Task: estimate the HSE06+D3 result for CF5NS2 (No. 2) (remark: doubtful).
Answer: CBM effective mass 4.43 m₀

Task: estimate the PBEsol result for GaP (No. 166) (+1.5% shear deformation between [11-20] and [1-100]).
Answer: minimum optical phonon frequency ω_min at the Γ point (imaginary modes negative) 70.78 cm-1

Task: estimate the PBEsol result for CdIn3Mg4 (No. 123).
Answer: volume per atom 21.8 Å³ per atom

Q: What does PBEsol give for CuAl2PSe2 (I-4m2)?
A: The E_form is -0.58 eV per atom.

Task: estimate the HSE06 result for Cd3Be2SSe4 (No. 119) (biaxial ε∥ = +3%, (001) plane).
Answer: unit-cell parameter a 4.056 Å, c-axis length 28.68 Å, density 4.949 g cm⁻³, average nearest-neighbor distance 2.459 Å, minimum first-shell coordination distance d_min of Se 2.319 Å and longest Se bond length in the first coordination shell 2.628 Å

Q: What does PBEsol give for BeCd3S2Te2 (No. 6) (biaxial ε∥ = +0.75%, (001) plane)?
A: The volume per atom is 26.4 Å³ per atom.

Q: What does r²SCAN+rVV10 give for VMo3Te8 (No. 25)?
A: The unit-cell parameter a is 3.549 Å, the b-axis length is 14.07 Å, the c-axis length is 6.179 Å, the density is 7.319 g cm⁻³ and the average nearest-neighbor distance is 2.712 Å.

Q: What does SG4 give for Ga2In3BAs6 (No. 156)?
A: The E_form is 0.02 eV per atom.

Q: What does SevenNet-l3i5+D3(BJ) (machine-learned potential) give for TlMg2SbN4 (No. 31)?
A: The E_form is -0.21 eV per atom.

Q: What does r2SCAN give for VTl2F4 (I4/mmm) (-2% biaxial strain in the (110) plane)?
A: The density of states N(E) averaged over approximately EF ± 0.2 eV is 0.135 states/eV per atom, the spin polarization near the Fermi level is 85.74 %, the maximum spin magnetic moment on a single atom is 2.649 Bohr magnetons, the E_strain is 3.459 meV atom⁻¹ and the half-trace of the in-plane stress tensor (compression negative) is -1.471 GPa.

Q: What does HSE06 give for TaSi3C4 (No. 38) (at 3 GPa)?
A: The density of states N(E) averaged over approximately EF ± 0.2 eV is 0.181 states/eV per atom.

Q: What does r2SCAN give for Cu2Ga4S6IBr (P1)?
A: The volume per atom is 22.1 Å³ per atom.

Task: estimate the PBEsol+DMFT result for Mo3VS7Se (No. 156).
Answer: largest screened d-shell local moment in the paramagnetic phase 0.484 Bohr magnetons, largest equal-time local magnetic moment of any d shell 1.814 Bohr magnetons and quasiparticle mass enhancement factor m*/mb 1.446

Q: What does HSE06 give for In2Ga2B4AsP7 (P1) (P1 order with 26% unlike pairs)?
A: The volume per atom is 16.7 Å³ per atom.

Q: What does LAK give for TlHf2C (No. 194) (remark: doubtful: it includes the strain energy of another functional's geometry)?
A: The E_form is -0.59 eV per atom.

Q: What does r2SCAN give for Au3Ba6Sb2As (No. 12) (Immm atomic arrangement)?
A: The volume per atom is 34.0 Å³ per atom.